First-principles data

We ran ωB97M-V//ωB97X-D3(BJ) on gaseous CoCp(thf) (name: (cyclopentadienyl)(tetrahydrofuran)cobalt) and found that its proportion of Co 3d character in the vertically ionised molecular orbital is 92 %, its proportion of C 2p character in the vertically ionised molecular orbital is 6 % and its r_rms (ionized orbital, vertical ionization) is 1.0 Å.